At the LDA level, wurtzite SiC (from an initial WZ structure) (remark: doubtful: it includes the strain energy of another functional's geometry) shows an energy relative to the P3m1 structure of 3.76 meV/atom.